intermediate in the aqueous oxidation of the Si-Ge bond of SiH(GeH3)2-GeH3 (a cluster model of SiGe) by H2O2 with NH3, 3 further explicit waters, etchant at 1 mol/L, its parts already together, multistep oxidation; at this point: adduct; B3LYP-D4/C-PCM; Si–Ge distance to the leaving group 2.408 angstrom; Si–O bond distance (new bond) 1.903 angstrom; angle between the newly formed bond and the leaving-group bond 86 deg
first transition state in the aqueous oxidation of the Si-Ge bond of SiH(OH)2-GeH3 (a cluster model of SiGe) by H2O2 with HCl, 3 further explicit waters, etchant at 1 mol/L, its parts already together, multistep oxidation; at this point: Si-O forms and H transfer; B3LYP-D4/C-PCM; Si–Ge distance to the leaving group 2.393 angstrom; magnitude of the unstable-mode frequency 376 cm^-1; Si-O distance (forming bond) 2.185 angstrom; ∠(forming bond, bond to LG) 84 deg